clean TiC(100) surface, ordered monolayer of the phosphonic acid C8H19O3P (R-PO(OH)2 → RPO3H* + ½ H2, R = octyl), 4.29 molecules per nm², 2 per cell | rev-vdW-DF2 (remark: this kind of calculation missed its lab check; such changes were mostly too negative) | ΔΦ -0.22 eV
SiH2I2* → SiH2I* + I* on Cl-precovered, Si-terminated Mo3Si(110) (8.9 Cl/nm²), 1.35 nm² cell | RPBE//rev-vdW-DF2 (remark: not checked against measurements; it may split as it lands; the layer rearranges into a higher form than its reference, and a lower one may exist) | reaction energy with each species adsorbed separately 3.09 eV